DFT results

We ran HSE06 on r2SCAN geometries on an O atom (bonded to 1 In, 1 Ga and 2 Zn; 3.48 Å from the defect) at interstitial H (charge -1; as a hydroxyl; nearest metals Zn at 2.3 Å, Zn at 2.5 Å, In at 2.6 Å, In at 2.6 Å and Ga at 3.0 Å) in a-InGaZnO₄ (cooling rate 3 K/ps) (remark: such values missed their lab check; a learned potential made the glass; it may ionize in a larger cell; metals trap two of the electrons, and in HSE06 such forms are almost never as stable as charge +1) and found that its quadrupole coupling C_Q of ¹⁷O is -4.34 MHz.